DFT results

formula  space group  theory  G [GPa]  Young's modulus of elasticity [GPa]
CuTi5Nb18O36  P1  r2SCAN+U  58  155
BaNi2Si2  Cmcm  r2SCAN  41  102
CaLaScSi2  P4/mbm  r2SCAN  49  117
AgBi3Ta12O36  P1  r2SCAN  71  169
Ba2SnTe3  C2/c  r2SCAN+rVV10  15  40
Y3Au7Si4  C2/m  r2SCAN  45  121
Ga7Sn8OsF40  P-1  r2SCAN  19  46
ScCd5  Cmmm  r2SCAN  26  68